First-principles data

* CaYAl in P63/mmc: r2SCAN ρλ along the worst axis 93.1 ×10⁻¹⁶ Ω m²
* FePd2Pt in P21/m: r2SCAN ρλ along the worst axis 10.7 ×10⁻¹⁶ Ω m², transport spin polarization P_t 45 %
* Sr2AgIn3Sn4 in P-4m2: r2SCAN ρλ along the worst axis 116 ×10⁻¹⁶ Ω m²
* VGaAl in I4/mmm: r2SCAN ρλ along the worst axis 65.4 ×10⁻¹⁶ Ω m²
* CaY2Zn in P4mm: r2SCAN ρλ along the worst axis 131 ×10⁻¹⁶ Ω m²
* Cu5O4(PO4)2 in P21/c: r2SCAN ρλ along the worst axis 891 ×10⁻¹⁶ Ω m², transport spin polarization P_t 97 %
* TiNb2 in I4/mmm: r2SCAN ρλ along the worst axis 7.71 ×10⁻¹⁶ Ω m²
* Y2Ni3PdGa4 in P-4m2: r2SCAN ρλ along the worst axis 25.6 ×10⁻¹⁶ Ω m²